Calculated properties

1. Ca3Ir4Si4 in I-43m, (211) surface, ending in Ca (out of CaIrSi) over Si and, on the other side, ending in IrSi (out of CaIrSi) over 2 Ir: DFT (r2SCAN) mean surface energy 1.59 J/m², mean tensile surface stress averaged over directions 0.9 N/m
2. Y2Mo3O12 in Pba2, orthorhombic, antisite Mo on the Y sublattice, Wyckoff 4c, x = 0.19, y = 0.5, z = 0.47, in the chemical potential limit that most favors the defect: r2SCAN with HSE06 band edges formation energy with Fermi level at valence band top (charge +3) -4.69 eV, formation energy with Fermi level at valence band top (charge +2) -3.44 eV, formation energy with Fermi level at valence band top (charge +1) -1.44 eV, formation energy with Fermi level at valence band top (charge 0) 1.87 eV, formation energy with Fermi level at valence band top (charge -1) 7.00 eV
3. yavapaiite-type BaSn(PO4)2, substitutional N on the O site, on the 8j site with fractional coordinates 0.02, 0.26, 0.31: hybrid DFT (HSE06) transition level above valence band (0/-1) 2.61 eV, transition level below conduction band (0/-1) 3.33 eV
4. (11-1)-oriented CaMg5Se6 surface in C2/m, monoclinic, top layer Se, then 2 Mg, from the bulk band edges: DFT (r2SCAN) electron affinity 3.53 eV
5. Ni0.25Zn0.75CO3 in R-3c, random alloy: r2SCAN+U mixing energy 0.5 meV/atom, interaction parameter 0.015 eV per shared site, net spin moment 0.00 μB/atom, density 4.44 g/cm³, volume above Vegard's law 0.0 %
6. (10-1)-oriented C30H28Co2N6O10 surface in P-1, triclinic, top layer H (out of CH2), then 3 H (out of C2H3O), C2H2 (out of C3H3), C, 2 N (out of CoHN2), 2 C (out of C2O), CO (out of CNO), 2 H, C (out of CH), H, H, O, H, CH, half a layer of H, CN (out of CNO), C2O, CoHN2, C, C3H2 (out of C3H3) and C2H3O, from the bulk band edges: r2SCAN+rVV10 ionization energy 4.33 eV
7. BaAgP1−xSbx (x = 0.5) in P6_3/mmc, hexagonal, random-alloy phase: r2SCAN+rVV10 mixing energy 21.2 meV/atom, interaction parameter 0.254 eV per shared site, density 6.25 g/cm³, volume above Vegard's law 0.5 %
8. α-GaN, F interstitial neighboring substitutional Mn on the Ga site: hybrid DFT (HSE06) (remark: Mn_Ga–F_i can rearrange into a lower defect; F_i can rearrange into a lower defect) binding energy (positive if they attract) (Mn_Ga(+1) + F_i(+1) → Mn_Ga–F_i(+2)) 0.51 eV, binding energy (positive if they attract) (Mn_Ga(+1) + F_i(0) → Mn_Ga–F_i(+1)) 1.15 eV, binding energy (positive if they attract) (Mn_Ga(+1) + F_i(-1) → Mn_Ga–F_i(0)) 1.34 eV, binding energy (positive if they attract) (Mn_Ga(0) + F_i(-1) → Mn_Ga–F_i(-1)) 1.12 eV, binding energy (positive if they attract) (Mn_Ga(-1) + F_i(-1) → Mn_Ga–F_i(-2)) -0.26 eV
9. (011)-oriented LaGe5 surface in Immm, orthorhombic, top layer half a layer of La, then Ge: DFT (r2SCAN) outer atoms move out from slab middle (La) -0.37 Å
10. Nb3Te0.25Ga0.75 in Pm-3n, cubic, random-alloy phase: DFT (r2SCAN) mixing energy -6.3 meV/atom, interaction parameter -0.134 eV per shared site, density 8.60 g/cm³, volume above Vegard's law 0.2 %
11. (01-12)-oriented SnP3 surface in R-3m, rhombohedral, top layer half a layer of Sn, then P: DFT (r2SCAN) surface energy 0.56 J/m2
12. MgO in Fm-3m, Li on Mg's site next to Ti on Mg's site: PBE0 transition level above valence band (+1/0) 3.91 eV, transition level above valence band (0/-1) 5.79 eV
13. Sr3ZnNb2O9 in P-3m1, (10-11) surface, ending in half a plane of ZnO2 over SrO, from the bulk band edges: hybrid DFT (HSE06) ionization energy 6.69 eV
14. (100)-oriented Ti8ON4 surface in P-4m2, tetragonal, top layer Ti4N2, then Ti4ON2 and, on the other side, top layer Ti4ON2, then Ti4N2: DFT (r2SCAN) mean surface energy 1.70 J/m², mean tensile surface stress averaged over directions 3.7 N/m
15. Ba5Ta4O15 in P-3m1, trigonal, native Ta interstitial, under the most favorable growth conditions for the defect: r2SCAN with HSE06 band edges (remark: further charges may be stable) formation energy with Fermi level in mid gap -4.91 eV
16. AgHg2AlS4 in I-42m, tetragonal, antisite Hg on the Ag sublattice: hybrid DFT (HSE06) transition level above valence band (+1/0) 1.57 eV, transition level below conduction band (+1/0) 0.00 eV